Simulation summary

r2SCAN run on TaGe2 (I4/mmm, #139) finished: shear modulus = 134 GPa, Young's modulus of elasticity = 316 GPa
PBEsol run on Y2Ni2S (R-3m, #166) finished: shear modulus = 42 GPa, Young's modulus of elasticity = 111 GPa
r2SCAN run on NbPt (Pmmn, #59) finished: shear modulus = 111 GPa, Young's modulus of elasticity = 290 GPa
r2SCAN run on Ho5Zr3Ir2Al2 (F-43m, #216) finished: shear modulus = 35 GPa, Young's modulus of elasticity = 93 GPa
r2SCAN run on chromatite (CaCrO4) finished: shear modulus = 31 GPa, Young's modulus of elasticity = 83 GPa
r2SCAN run on Ta3NbSn (P4/nmm, #129) finished: shear modulus = 58 GPa, Young's modulus of elasticity = 155 GPa
r2SCAN run on MnScHf2N4 (P4/mmm, #123) finished: shear modulus = 169 GPa, Young's modulus of elasticity = 409 GPa
r2SCAN run on Pt2Cu (P-3m1, #164) finished: shear modulus = 75 GPa, Young's modulus of elasticity = 204 GPa
r2SCAN run on NaBiCd4O4(BO3)2 (Pnma, #62) finished: shear modulus = 38 GPa, Young's modulus of elasticity = 103 GPa
PBEsol run on BaTm63 (Fm-3m, #225) finished: shear modulus = 29 GPa, Young's modulus of elasticity = 72 GPa
r2SCAN run on Y2AlCr2F15 (R-3c, #167) finished: shear modulus = 28 GPa, Young's modulus of elasticity = 54 GPa
r2SCAN run on Ta4AgSe2 (I4/mmm) finished: shear modulus = 46 GPa, Young's modulus of elasticity = 122 GPa
r2SCAN run on Co3Ge2 (Pnma, #62) finished: shear modulus = 81 GPa, Young's modulus of elasticity = 208 GPa
r2SCAN run on KTi5TaSi10As2 (Imm2, #44) finished: shear modulus = 61 GPa, Young's modulus of elasticity = 153 GPa
r2SCAN run on YZrCu2As3 (R3m) finished: shear modulus = 39 GPa, Young's modulus of elasticity = 104 GPa
r2SCAN run on CeThO4 (R-3m, #166) finished: shear modulus = 85 GPa, Young's modulus of elasticity = 222 GPa